First-principles data

Ge–Ge bond scission in GeH(GeH3)2-GeH3 (Ge cluster model) by aqueous HF2⁻ in the presence of NH4⁺, 3 further explicit waters, etchant at 1 mol/L, its parts already together, direct path with no adduct | PBE0-D3(BJ)/SMD//B3LYP-D4 (remark: this method missed its lab check) | free energy of the pre-reaction complex with respect to the isolated reactants at 25 °C 21.9 kJ/mol | ΔG(separated reactants → intermediate) at 25 °C, with the bond cleaved and a new substituent on the central atom 152.2 kJ/mol | Gibbs energy ΔG of the post-reactive complex relative to the reactants at infinite separation (25 °C) 62.0 kJ/mol
aqueous cleavage of the Si-O bond of Si(C(CH3)3)(CH3)2-OSiH3 (a cluster model of a silylated oxide or low-k film) by HF2⁻, 3 further explicit waters, etchant at 1 mol/L, direct path with no adduct | LC-ωPBE-D3(BJ)/SMD//B3LYP-D4 (remark: this method missed its lab check) | free energy of the pre-reaction complex with respect to the isolated reactants at 25 °C 28.5 kJ/mol | Gibbs free energy of the transition state (Si–F formation, Si–O cleavage and H transfer) relative to the separated reactants at 25 °C 107.8 kJ/mol | Gibbs energy ΔG of the post-reactive complex relative to the reactants at infinite separation (25 °C) 36.0 kJ/mol